{"formula": "tetragonal P42/nmc Hf0.5Zr0.5O2 with Cd substituting 3.12% of the cation sites and charge-compensating vacancies on 1.56% of the O sites", "case": "0 GPa, Zr16Hf15CdO63 quasirandom supercell, single configuration", "xc": "r²SCAN", "remark": "the same calculation in r2SCAN+rVV10 missed its lab check", "mean static permittivity (at fixed strain)": 67.1, "lowest principal static permittivity (at fixed strain)": 19.4, "middle principal static permittivity (at fixed strain)": 83.8, "highest principal static permittivity (at fixed strain)": 98.0}
{"formula": "monoclinic ZrO2 (P21/c)", "case": "epitaxially strained to the (011) plane of the polar phase at -3% biaxial strain, in its own lowest-energy orientation", "xc": "r²SCAN", "remark": "not checked against measurements", "mean static permittivity (at fixed strain)": 21.2, "static permittivity normal to the film (at fixed strain, with its long axis at about 45° to the film's normal, its twofold axis in the film's plane and the normal within its acute angle)": 19.5, "mean optical permittivity": 4.84, "lowest principal static permittivity (at fixed strain)": 17.1, "middle principal static permittivity (at fixed strain)": 21.3, "highest principal static permittivity (at fixed strain)": 25.1}